| crystal | space group | functional | result |
|---|---|---|---|
| Mo2Mg4O9 | No. 15 | r2SCAN+U | energy above hull 41 meV/atom; density 4.51 g/cm³ |
| Ni6AsTe2 | I4mm | r2SCAN | plasma frequency 4.02 eV; rms Fermi velocity 3.95 ×10⁵ m/s; resistivity times mean free path 12.3 ×10⁻¹⁶ Ω m²; lowest plasma frequency 1.93 eV; highest plasma frequency 4.73 eV; resistivity times mean free path along best axis 8.93 ×10⁻¹⁶ Ω m² |
| C2H6N6 | No. 14 | r2SCAN+rVV10 shifted to the HSE06 gap | refractive index at long wavelengths 1.71; electronic permittivity 2.91; refractive index at 589 nm 1.73; birefringence at long wavelengths 0.208; birefringence at 589 nm 0.224; Abbe number 41 |
| Al3Cu3Ti2 | No. 47 | r2SCAN | nearest neighbours (Ti–Cu) 2.68 Å; nearest neighbours (Cu–Al) 2.69 Å; nearest neighbours (Ti–Al) 2.69 Å |
| NiLiCs2F6 | No. 12 | r2SCAN+U | hole mass (along b) 13 m_e; hole mass (at 6° from c) 24 m_e |
| UBa3Te7 | No. 44 | r2SCAN+rVV10 | magnetisation 0.056 T; spin polarisation at Fermi level 57 % |
| HfMnP | Pnma | r2SCAN | nearest neighbours (Mn–P) 2.38 Å; nearest neighbours (Hf–P) 2.63 Å |
| Bi2S2BrCl | Pmm2 | r2SCAN+rVV10 shifted to the HSE06 gap | calculated onset above band gap 0.19 eV; onset of direct absorption at 10 per μm 2.46 eV; direct absorption at 589 nm 0.00 per μm; efficiency of an ideal solar cell 0.5 μm thick by direct absorption 14.4 % |